N6Ta5 (space group P6_3/mcm), C trapped at a vacancy of N, C surrounded by 5 Ta and 1 N, including the cost of creating the vacancy, relative to C in diamond and pure elemental N by PBEsol on rescaled r2SCAN geometries (remark: not checked against measurements; the real crystal is probably full of vacancies, unlike this ideal one) => solution energy (without zero-point energy) 1.32 eV
hydroxylated β-Ga2O3(010), with 5.8 terminal OH and 5.8 bridging OH per nm², N atom (in C9H17N2Zr; bonded to 2 C and Zr, and to Ga of the surface) of the adsorbed product of the step O-H* + ZrCp(NMe2)3 → O-Zr(C5H5)(NMe2)2* + HNMe2, coverage 0.73 per nm² by r2SCAN+rVV10 (remark: the product may have lower forms) => shortest bond length N-C 1.46 Å, longest bond length N-C 1.47 Å, bond length N-Zr 2.33 Å, bond length N-Ga (to the surface) 2.11 Å, height above the adsorbate-free surface's top heavy atom 0.4 Å
2 Co atoms clustered on an α-cristobalite SiO2(101) surface having 4.9 single surface hydroxyls (one OH per Si) per nm², energetically best mounded or standing shape by r2SCAN+rVV10 => shortest Co-Co distance within the cluster 2.17 Å, shortest distance to a surface O atom 2.04 Å, net Bader charge on the cluster 0.18 e, net Hirshfeld spin moment on the cluster 4.0 μB, adhesion energy against the free cluster frozen in this shape (positive if bound) 1.41 eV
sinoite (N2OSi2), defect pair of a P atom occupying a Si lattice site and a P atom occupying a Si lattice site (P_Si–P_Si), charge -1, spin 1/2, about C1 symmetry, nucleus: P with 3 N at 1.53 to 1.69 Å and 1 O at 1.59 Å, part of the defect, 4.84 Å from the atom with the most spin by PBEsol on HSE06 geometries (remark: this charge is never the stable one; the isotropic part lacks core polarization; in a test radical the isotropic part was over 25% off the all-electron value) => isotropic ³¹P hyperfine coupling a -0.17 MHz, axial ³¹P hyperfine coupling b (A∥ = a + 2b) 0.24 MHz
clean Rh(111), C atom (bonded to H and 2 C, and to Rh of the surface; one of 3 alike) of intact adsorbed Ru(EtCp)2, adsorbate coverage of 1.01 per nm² by RPBE ΔSCF on r2SCAN+rVV10 geometries (remark: its lab check passed, but had no case like this; partly dissociated, with a bond stretched by over 18%) => core-level C 1s binding energy (from the Fermi level, calibrated to one measured line) 284.16 eV
antiferrodistortive O3SrTi, defect pair of an O-site vacancy and a H interstitial (V_O–H_i), charge +1, Cs but nearly C2v symmetry, local vibrational mode: the 3rd highest of 3, a bend or wag of H across its bonds to Ti and Ti by RPBE at r2SCAN's lattice (remark: the perfect host has unstable modes in r2SCAN; the H fills the vacancy; may lie within the host's longitudinal optical band) => harmonic wavenumber (70-site cell, one k-point) 842 cm-1
initially bare amorphous HfO2, then modified (O replaced by 2 Cl: 0.8 per nm²), recoil ejection of HfCl from the surface, kick along the outward normal to the group HfCl as a whole with ligands that it shared with its neighbours, which has 5 Hf-O and 1 Cl-Hf bonds to the surface and whose Hf lies 1.50 Å below the highest atom, 1.19 nm² cell at 0 K, one trajectory after a recoil of 20.46 eV, the departing fragment being the kicked atoms with any ligands that hung on them, less any that have broken away by r2SCAN molecular dynamics (remark: a learned potential made the glass) => magnetic moment within the departing fragment's atomic spheres (at 110.76 fs) 0.00 μB, magnetic moment within the departing fragment's atomic spheres (at 137.45 fs) 0.00 μB, magnetic moment within the departing fragment's atomic spheres (at 163.75 fs) 0.00 μB, magnetic moment within the departing fragment's atomic spheres (at 194.62 fs) 0.00 μB, magnetic moment within the departing fragment's atomic spheres (at 231.51 fs) 0.00 μB, magnetic moment within the departing fragment's atomic spheres (at 273.51 fs) 0.00 μB
surface-bound SiCl3I on silicon-terminated Mo5Si3(110) by r2SCAN+rVV10//rev-vdW-DF2 (remark: the same calculation in rev-vdW-DF2 missed its lab check) => adsorption energy (negative if bound) -0.65 eV, formation energy (against HCl(g), SiH4(g), HI(g) and H2(g)) -3.79 eV
Ni3Si (space group Pm-3m), W atom occupying a Ni lattice site (W_Ni), rich limits from the elemental reference phases or the onset of spontaneous vacancy formation, neglecting secondary compound phases by optB86b-vdW on r2SCAN geometries (remark: not checked against measurements) => solution energy (Ni-rich, W from bulk W) 1.76 eV, solution energy (Si-rich, W from bulk W) 1.16 eV
decomposition of TaF5* to TaF4* + F* over silicon-terminated TaSi2(10-12) with preadsorbed hydrogen (13.8 atoms/nm²), lateral cell area: 1.53 nm² by harmonic transition-state theory on optB88-vdW//rev-vdW-DF2 (remark: the same calculation in rev-vdW-DF2 missed its lab check on clean surfaces' barriers; the layer rearranges into a higher form than its reference, and a lower one may exist; may be too fast, as any rise to the separated fragments isn't counted) => log10 of the forward rate constant in s⁻¹ (200 °C) 2.7, log10 of the forward rate constant in s⁻¹ (300 °C) 4.3, log10 of the forward rate constant in s⁻¹ (400 °C) 5.5, log10 of the reaction probability per collision from the gas (300 °C, if the layer doesn't block it) -6.0
inward diffusion of N at the Nb(110) surface, 1.6 N atoms/nm², from its most stable site up to 2.15 Å deep to that 2.15 to 4.3 Å deep by rev-vdW-DF2 + harmonic transition-state theory (remark: this method missed its lab check) => log10 of the rate constant in s⁻¹ (200 °C) -3.3, log10 of the rate constant in s⁻¹ (300 °C) -0.4, log10 of the rate constant in s⁻¹ (400 °C) 1.6
S-decorated (11-24)[1-100] symmetric tilt grain boundary in hcp Ru, interstitial occupancy, solute areal density of 1.55×10¹⁴ cm⁻² by PBEsol + Landauer transport (remark: the same calculation in r2SCAN missed its lab check on pure metals' clean boundaries; may not be converged) => specific resistance added to the clean boundary's -0.076 fΩ m², specific resistance 0.666 fΩ m², mean electron reflection probability 53.9 %, Landauer conductance per area 0.8103 ×10¹⁵ S/m²
the gas-phase oxidative addition Mo(C6H6)(CO)2 + Si2H6 → Mo(C6H6)(SiH3)2(CO)2 by r2SCAN-D4//ωB97X-D3(BJ) (remark: the same calculation in ωB97M-V missed its lab check on transition metals' reaction enthalpies; the path may end in a higher isomer of the product) => reaction enthalpy at 298 K -173.1 kJ/mol
zinc-blende InP, defect pair of antisite P on the In sublattice and a Sn atom occupying an In lattice site (P_In–Sn_In), charge +1, atom: In with 4 P at 2.54 to 2.62 Å, 4.1 Å from the defect by r2SCAN => Bader charge of In (ground state) 0.83 e, change in the Bader charge of In (from the perfect crystal) 0.01 e
W_Al substitution at the Σ3 (111)[1-10] STGB in CsCl-type NiAl, solute concentration per unit boundary area: 3.52 nm⁻² by r2SCAN => shortest W-Ni distance 2.57 Å, shortest W-Al distance 2.93 Å, Bader charge of the W solute 0.54 e, expansion normal to the boundary, relative to the clean one 0.06 Å
bare Al(111), surface Al atom (bonded to 9 Al, and to Al of the adsorbate; 0.1 Å below the adsorbate-free surface's top heavy atom; one of 2 alike) beside the adsorbed product of the step AlCl3 → AlCl2* + Cl*, coverage 0.91 per nm² by PBEsol ΔSCF on r2SCAN+rVV10 geometries (remark: its lab check passed, but had no case like this; the product may have lower forms) => core-level Al 2p3/2 binding energy (from the Fermi level, calibrated to one measured line) 72.46 eV, core-level Al 2p3/2 binding-energy shift (relative to the substrate's own line) -0.19 eV
amorphous In-Ga-Zn oxide (In:Ga:Zn = 3:1:1), In atom (with a share of the trapped electrons; neighbours O at 2.11, 2.17, 2.40 and 2.42 Å; nearest metal Zn at 2.57 Å; 2.39 Å from the defect) at an O vacancy holding one H (charge -1; as H on metal; the missing O was bonded to 2 In and 2 Zn; nearest metals Zn at 1.7 Å, Zn at 1.9 Å, In at 2.4 Å, Zn at 2.5 Å and Ga at 3.2 Å) by HSE06 on r2SCAN geometries (remark: such values missed their lab check, which had only other elements; a learned potential made the glass; it may ionize in a larger cell; metals trap two of the electrons, and in HSE06 such forms are almost never as stable as charge +1; includes a lasting rearrangement of the glass; the sign means little, as η is near 1) => quadrupole coupling C_Q of ¹¹⁵In 368 MHz, field-gradient asymmetry η 0.97
gas-phase dissociative ionization e⁻ + Pd(NH2)(acac) → Pd(acac) + NH2⁺ + 2 e⁻, acac: acetylacetonato by ωB97M-V//ωB97X-D3(BJ) (remark: not checked against measurements) => thermochemical threshold energy at 0 K 13.17 eV
HfO4Zr (space group Pc), defect pair of an O-site vacancy and an O-site vacancy (V_O–V_O), on the O site with 2 Hf + 2 Zr neighbours at a mean 2.19 Å and the O site with 2 Hf + 2 Zr neighbours at a mean 2.19 Å, net spin 1 μB at charge +1 and 0 μB at charge 0, metastable configuration at charge +1 by HSE06 + one-dimensional multiphonon theory (remark: other routes probably dominate; such values missed their lab check badly, and real capture can be far faster) => direct multiphonon capture cross-section at 300 K (electron capture at charge +1) 1.1e-16 cm², direct multiphonon capture cross-section at 150 K (electron capture at charge +1) 5.7e-17 cm², direct multiphonon capture cross-section at 450 K (electron capture at charge +1) 2.4e-16 cm², direct multiphonon capture coefficient at 300 K (electron capture at charge +1) 9.4e-10 cm³/s, activation energy of the capture cross-section near 300 K (electron capture at charge +1) 0.04 eV
bcc Fe (space group Im-3m), substitutional Ga dopant (Ga_Fe) by PBEsol => local moment on the solute 0.0 μB, change in the total moment from the defect -3.2 μB
magnesium in place of an ruthenium atom in amorphous Ru80P20, site average by RPBE on r2SCAN geometries (remark: not checked against measurements; a learned potential made the glass; sites were chosen for an easy hop of the host's atom) => binding energy to a neighbouring Ru vacancy (positive if they attract) 0.38 eV
substitutional N at the O site in a-InGaZnO with In:Ga:Zn = 2:3:1 by r2SCAN (remark: a learned potential made the glass; not checked against measurements, and a related check on crystals missed; a single hole may be bound too weakly) => standard deviation over sites of the effective correlation energy U 0.64 eV
wurtzite ZnO with Na on 4.17% of the cation sites and B on 4.17% of the cation sites, stress-free, one quasi-random Zn44Na2B2O48 cell, uniform polarization reversal through the layered hexagonal structure by HSE06 on r2SCAN+rVV10 geometries => calculated band gap (at the transition state) 2.67 eV
HCl-induced splitting of In(OH)2(H2O)-OIn(OH)2(H2O) (In2O3 model cluster) at its In–O bond under aqueous conditions, reactants plus 3 explicit H2O, preformed etchant complex conc. 1 M, incoming group attaches to the metal first by ωB97M-V/SMD//B3LYP-D4 (remark: this method missed its lab check; includes the metal's uptake of water; the metal may hold too few waters; forms with a further bridge, which can be much lower, were left out) => Gibbs energy of the reactant complex relative to the separated reactants (25 °C) -110.5 kJ/mol, Gibbs energy of the first transition state relative to the separated reactants (In-Cl forms, 25 °C) -92.0 kJ/mol, Gibbs energy of the intermediate relative to the separated reactants (with the bond whole and a new group other than water on the metal, 25 °C) -124.2 kJ/mol, Gibbs energy of the second transition state relative to the separated reactants (In-O breaks, 25 °C) -89.7 kJ/mol, Gibbs energy of the product complex relative to the separated reactants (25 °C) -97.8 kJ/mol
SiH3CH3* → CH3* + SiH3* on Co-precovered, Si-terminated CoSi2(111) (5.4 Co/nm²), lateral cell area: 1.12 nm² by harmonic transition-state theory on rev-vdW-DF2 (remark: this method missed its lab check on clean surfaces' barriers; the program warned about an electronic state; only an estimate, as no saddle converged) => log10 of the backward rate constant in s⁻¹ (300 °C, per site at unit coverages) 2.7
H-terminated Si(001)-(2×1) except at the reaction site, reaction GeH3* + H* → GeH2* + H2(g) (elimination from an adsorbed fragment; the group's H leaves with the other site's H) at the two atoms of one dimer (Ge-GeH3 and Ge-H), lateral cell area of 2.36 nm² by HSE06-D3(BJ)//r2SCAN+rVV10 with a ωB97M-V cluster correction (remark: not checked against measurements; the path's product lies well above the lowest) => reverse barrier (from the adsorbed products) 0.20 eV
a-In–Ga–Zn–O with cation ratio In:Ga:Zn = 2:1:3, In atom (bonded to 5 O; 3.34 Å from the defect) at interstitial H (charge -1; as H on metal; nearest metals Zn at 1.7 Å, Ga at 1.8 Å, In at 2.6 Å, Ga at 3.0 Å and Zn at 3.0 Å) by r2SCAN (remark: such values missed their lab check, which had only other elements; a learned potential made the glass; usually not the lowest form at this charge) => quadrupole coupling C_Q of ¹¹⁵In 221 MHz, field-gradient asymmetry η 0.72
monoclinic O2Zr (space group P2_1/c), Co atom occupying a Zr lattice site (Co_Zr), charge 0, spin 5/2, about C1 symmetry, nucleus: Co with 6 O at 1.84 to 2.15 Å, part of the defect and with the most spin by PBEsol on HSE06 geometries => net spin on the atom (in its Voronoi cell) 3.038 electrons
SiO2 on (1-100) 4H-SiC, C atom (bonded to 3 Si at 1.78 to 1.80 Å; 3.3 Å from the defect's centre; 1.2 Å into the 4H-SiC from the interface) at interstitial C (charge 0; 1.1 Å into the amorphous SiO2 from the interface) in a stack by HSE06 ΔSCF (remark: atoms' shifts narrowly missed their lab check; one small model of the interface) => core-level C 1s binding-energy shift (relative to the mean line inside the 4H-SiC without the defect) -1.77 eV
hexagonal La2O3 (space group P-3m1), Hf on La's site next to N on O's site, charge -2, at a 4-fold site of O, C1 but nearly Cs symmetry, local vibrational mode: the 2nd highest of 2, mainly a stretch of Hf-N by RPBE at r2SCAN's lattice (remark: its lab check passed, but had no case like this; may lie within the host's longitudinal optical band) => harmonic wavenumber 553 cm-1
amorphous indium-gallium oxide (1:5 In:Ga), Ga atom (bonded to 4 O; to 5 O without the defect; 3.95 Å from the defect) at an O vacancy holding one H (charge +1; as H on metal; the missing O was bonded to 1 In and 2 Ga; nearest metals Ga at 1.7 Å, Ga at 1.8 Å, In at 2.6 Å, Ga at 3.3 Å and In at 3.7 Å) by LAK on r2SCAN geometries (remark: such values missed their lab check; a learned potential made the glass) => quadrupole coupling C_Q of ⁷¹Ga -18.4 MHz
Al3Pd2 (space group P-3m1), free-standing 1.05 nm thick (11-20) film, 5-atomic-layer film with current flowing along [1-100] at 300 K by PBEsol + non-self-consistent spin-orbit coupling on rescaled r2SCAN geometries (remark: not checked against measurements) => ballistic conductance per width (Fermi level shifted by -0.2 eV) 7.79 G₀/nm, ballistic conductance per width (Fermi level shifted by -0.1 eV) 7.07 G₀/nm, ballistic conductance per width (Fermi level shifted by +0.1 eV) 5.93 G₀/nm, ballistic conductance per width (Fermi level shifted by +0.2 eV) 5.74 G₀/nm